Calculated properties

Within mBJ, AlInN3Sc in I4mm, no. 107 (remark: doubtful) is found to have an electron effective mass of 0.47 m0. Within r2SCAN, Pb6S5Se in P2/m, no. 10 is found to have a computed min. direct gap of 0.653 eV. CaCdMo2O8 in I-4, no. 82 was studied in PBEsol, where its average volume per atom equals 12.5 Å3/atom. SbScTe3 in P3m1, no. 156 was studied in r²SCAN+D3(BJ), where its E_form equals -0.59 eV atom⁻¹. Within optB86b-vdW, BCFe in P63mc, no. 186 (on the lattice of OsBC) is found to have a near-Fermi-level density of states (DOS, window half-width ≈ 0.2 eV) of 0.350 states/eV per atom, a spin polarization around the Fermi energy of -36.92 % and a highest spin moment of any atom of 2.702 Bohr magnetons. GeN2Zn in P3m1, no. 156 was studied in PBE+D3(BJ), where its computed band-gap energy equals 0.00 eV. Experiment gives GeN2Zn (Pna21) a band gap of 3.2 eV. Within PET-OMAD-S+D3(BJ) (machine-learned potential), ZrTiN2I2 in Pmm2 is found to have a min. optical phonon freq. at Γ (imag. as negative) of 48.05 cm⁻¹. Within PBEsol, SrCaGaTaO6 in I-4 (+1.2% biaxial strain in the (001) plane) (remark: doubtful) is found to have a hole eff. mass (directional harmonic avg.) of 1.958 m0. HgSe2Zn in P63mc, no. 186 (on the lattice of HgZnS2) was studied in Stillinger-Weber (force field), where its elastic stiffness constant C44 equals 28.66 GPa, its isotropic Poisson ratio (VRH) equals 0.381, its polycrystalline longitudinal sound velocity equals 3.939 km s⁻¹, its isotropic aggregate V_S equals 1.729 km s⁻¹ and its Debye temperature from elastic constants equals 206.4 K. Ba2YCu3O8 in P4/mmm (+1% biaxial strain in the (001) plane) was studied in r2SCAN, where its a-axis lattice constant equals 3.925 angstrom, its unit cell dimension c equals 11.35 angstrom, its ρ equals 6.479 g/cc, its mean nearest-neighbour (NN) spacing equals 2.116 angstrom, its shortest center-to-vertex distance in the Ba coordination polyhedron equals 2.751 angstrom and its maximum distance from Ba to its first-shell neighbors equals 2.775 angstrom. GeSi in Cm, no. 8 was studied in LDA, where its average volume per atom equals 21.9 Å3/atom. Within PBEsol, CdSnS3 in R32 (+1.5% shear strain between [0001] and [11-20]) is found to have a computed band-gap energy of 0.00 eV. Within PBE, RhSc2Si3V in Pnma, no. 62 is found to have an E_form of -0.78 eV atom⁻¹. Al2AsGaSb2 in Imm2, no. 44 (at 3 GPa) was studied in PBEsol, where its maximum distance from Sb to its first-shell neighbors equals 2.630 angstrom and its ΔV/V_0 equals -4.566 %. Nb3HfO8 in Imm2 was studied in MACE-MPA-0 (machine-learned potential), where its average volume per atom equals 12.4 Å3/atom. AgO4PRb2 in P21/m, no. 11 (at 6 GPa) was studied in PBEsol, where its maximum distance from P to its first-shell neighbors equals 1.561 angstrom and its ΔV/V_0 equals -9.545 %. CuNi in C2/m, no. 12 (+2.4% shear strain between [001] and [010]) was studied in MACE-MPA-0 (machine-learned potential), where its strain-induced change in total energy equals 1.601 meV/atom and its shear stress σ_s equals 1.876 GPa. Within r2SCAN, MoNaOS in R3m, no. 160 is found to have an E_form of -1.24 eV atom⁻¹. Cl3Y in P63/m, no. 176 was studied in HSE06@PBE, where its computed min. direct gap equals 5.448 eV. CsMn2P2 in I4/mmm (spins alternating (001) planes) was studied in LDA (remark: doubtful: it includes the strain energy of another functional's geometry), where its E − E_FM (FM-initialized reference) equals -5.56 meV per Mn atom. AlLa2O6Ru in I4/m, no. 87 (+1% biaxial strain in the (001) plane) was studied in LDA, where its magnetization M equals 0.10 μ_B/atom. Within MACE-MPA-0 (machine-learned potential), Ti12Pb2TlSn in P-6m2 (remark: without LO-TO splitting) is found to have a highest optical phonon frequency at Γ of 191 cm⁻¹. GaAlAsSb in R3m (+1.6% biaxial strain in the (0001) plane) was studied in PBE, where its strain-induced change in total energy equals 5.182 meV/atom and its ⟨σ_∥⟩ (tension positive) equals 1.892 GPa. ClIIn2 in Amm2, no. 38 (-1.5% uniaxial strain along [010]) was studied in LDA, where its computed min. direct gap equals 0.995 eV.